Simulation summary

TiIrAgGa in F-43m, #216 was studied in MACE-MPA-0 (machine-learned potential), where its formation energy equals -0.35 eV per atom.
Hg2V2O7 in C2/m was studied in DFT-PBEsol, where its formation energy equals -1.66 eV per atom.
CsY2TlS4 in P-6m2, #187 was studied in DFT (r2SCAN), where its formation energy equals -1.97 eV per atom.
VReS3Se in P3m1, #156 was studied in vdW-DF-cx (remark: doubtful: it includes the strain energy of another functional's geometry), where its formation energy equals -0.69 eV per atom.
Within DFT (r2SCAN), ordered Mg0.25Zn0.75ZrBi in I4mm, #107 is found to have a formation energy of -0.35 eV per atom.
Within DFT (LDA), ordered Pb2CdSe2.5Te0.5 in P-3m1, #164 (remark: doubtful: it includes the strain energy of another functional's geometry) is found to have a formation energy of -0.46 eV per atom.
Within DFT (r2SCAN), Y3SbS2 in Immm, #71 is found to have a formation energy of -1.94 eV per atom.
Within r²SCAN+D3(BJ)-ATM, VTi2Se6 in R-3, #148 is found to have a formation energy of -1.14 eV per atom.
Within hybrid DFT (HSE06), CaZrCo2 in P4/mmm (remark: doubtful) is found to have a formation energy of -0.15 eV per atom.
Within r²SCAN+rVV10, molybdenum phosphide (MoP) in Cmcm, #63 is found to have a formation energy of -0.39 eV per atom.
Within vdW-DF2, Pb4HgS2Se3 in R3m is found to have a formation energy of -0.42 eV per atom.
InGa5As6 in P3m1, #156 was studied in PET-OMat-S+D3(BJ) (machine-learned potential), where its formation energy equals -0.25 eV per atom.
Within hybrid DFT (HSE06), ordered Cd0.4Zn0.6S0.4Te0.6 in R3m, #160 is found to have a formation energy of -0.65 eV per atom.
Within SevenNet-0 (machine-learned potential), Fe7Mn in Im-3m is found to have a formation energy of 0.02 eV per atom.
Within AM05, LiNi2Si in Fm-3m, #225 is found to have a formation energy of -0.54 eV per atom.
Within DFT (r2SCAN), LaIn2Al in P4/mmm, #123 is found to have a formation energy of -0.46 eV per atom.